{"formula": "Ti3SiO8", "sg": "P2/m", "case": "Al substituting for Si, 1 in 4", "xc": "r2SCAN meta-GGA", "lattice constant a [Å]": 4.502, "lattice constant b [Å]": 2.895, "lattice constant c [Å]": 9.055, "mean distance from the doped site to its 6 nearest neighbours [Å]": 1.926, "change in volume per atom [%]": 0.908}
{"formula": "calcium iodide (CaI2)", "case": "two-dimensional (2D) nanosheet", "xc": "HSE06 hybrid DFT", "lattice constant a [Å]": 4.536, "height between the outermost atoms [Å]": 3.502}
{"formula": "V5Se4", "sg": "I4/m, no. 87", "case": "Ru replacing vanadium (12-fold site), 1 in 15", "xc": "HISS", "remark": "doubtful: a missing or small moment may come from starting with too little spin, or none", "density of states within about 0.4 eV of the Fermi level [states/eV per atom]": 0.379}
{"formula": "strontium copper oxychloride (Sr2CuO2Cl2)", "sg": "I4/mmm, no. 139", "case": "neutral Sr vacancy, 35-atom cell", "xc": "HISS", "density of states within about 0.4 eV of the Fermi level [states/eV per atom]": 0.115}